DFT results

We ran r2SCAN on rhombohedral Mg2MoInO6 (magnesium molybdenum indium oxide) [R3] and found that its cell parameter a is 5.222 Å and its length of lattice vector c is 14.08 Å.

We ran rSCAN on orthorhombic TiV2Ta3Ge3 (titanium vanadium tantalum germanide) [Amm2] and found that its net magnetization is 0.4 μB per atom.

We ran r2SCAN on a (110) slab of tetragonal intermetallic Hf3Mn2Ag [P4/mmm] (4.4 Å thick film) (remark: doubtful) and found that its electron work function is 3.9 eV.

When TiPt6Sn [P4/mmm] is calculated with r2SCAN, the density of states within about 0.4 eV of the Fermi energy is 0.409 states/eV per atom.